{"formula": "(100) AlPd2 surface", "sg": "#62", "case": "thickness t = 8.1 Å", "xc": "r2SCAN meta-GGA", "specific surface energy [J/m^2]": 1.74}
{"formula": "(11-20) Al2Ga2LaY surface", "sg": "#164", "case": "thickness t = 8.6 Å", "xc": "r2SCAN+SOC", "remark": "doubtful: it includes the strain energy of another functional's geometry", "specific surface energy [J/m^2]": 1.31}
{"formula": "Al2S2Te", "sg": "C2/m", "xc": "HSE12s", "calculated band gap [eV]": 1.25}
{"formula": "La2Ni2Ga", "sg": "C2/c", "case": "(010) surface, 5.5 Å film", "xc": "HSE06 hybrid DFT", "remark": "doubtful: it includes the strain energy of another functional's geometry", "specific surface energy [J/m^2]": 0.96}
{"formula": "(10-10) Os2U surface", "sg": "#194", "case": "thickness t = 9.3 Å", "xc": "r2SCAN meta-GGA", "average nearest-neighbor distance ⟨d_NN⟩ [Å]": 2.543, "z_max − z_min of the slab's atomic positions [Å]": 7.766, "minimum interatomic distance [Å]": 2.413}
{"formula": "westerveldite (iron arsenide)", "case": "(001) facet, thickness t = 11.8 Å", "xc": "BEEF-vdW", "remark": "not the ground state", "density of states within about 0.2 eV of the Fermi energy [states/eV per atom]": 1.016, "spin polarization near the Fermi level [%]": -48.70, "maximum atom-resolved spin moment [μ_B]": 1.668}
{"formula": "ordered Sc1.5Al0.5N", "sg": "#194", "case": "oxygen substitutional on nitrogen (ON), 1-in-16 replacement", "xc": "DFT (PBEsol)", "substitutional energy [eV]": -2.38}
{"formula": "(100) Pd2Si2Sr surface", "sg": "#139", "case": "thickness t = 6.4 Å", "xc": "DFT (PBEsol)", "E_vac − E_F [eV]": 3.64}
{"formula": "C4TaTi7", "sg": "#160", "case": "neutral carbon-site vacancy (VC) (next to 6 Ti), 24 atoms per supercell", "xc": "TM", "density of states within about 0.4 eV of the Fermi energy [states/eV per atom]": 0.720}
{"formula": "(100) PSe3Sn4 surface", "sg": "#139", "case": "thickness t = 14.5 Å", "xc": "DFT-LDA", "remark": "doubtful: it includes the strain energy of another functional's geometry", "specific surface energy [J/m^2]": 0.35}
{"formula": "ClH4InNa2O4", "sg": "#129", "xc": "mBEEF", "formation energy [eV/atom]": -1.48}
{"formula": "(100) Ag3CsSe2 surface", "sg": "#12", "case": "thickness t = 22.8 Å", "xc": "sX-LDA", "electron affinity χ [eV]": 3.71}